Simulation summary

[HSE06] silver magnesium indium selenide AgMg2InSe4 (space group I-42m, No. 121), (101) face, terminated by half a plane of Ag over Se, from the bulk band edges: electron affinity = 4.2 eV